First-principles data

According to PBEsol, PdCdO3 (Cc, no. 9) (remark: doubtful) has a heat of formation of -0.48 eV/atom.

At the r2SCAN level, SrCuSb (P63/mmc, no. 194) shows a N(E) within ~0.4 eV of E_F of 0.183 states/eV per atom.